Computed values

compound; symmetry; system; theory; remark; result
Co7Ni; Fm-3m, No. 225; -; PET-OMat-S (machine-learned potential); -; "ΔH_mix from the Fm-3m end members Ni and Co -4.691 meV atom⁻¹; Poisson's ratio (Voigt–Reuss–Hill average) 0.260; polycrystalline longitudinal sound velocity 5.769 km/s; polycrystalline transverse sound velocity 3.286 km/s; θD from elastic constants 491.3 K"
Ta3TeI7; P63mc; sheet, 1 layer; r2SCAN+D3(BJ)+SOC; doubtful; ionization potential 5.30 eV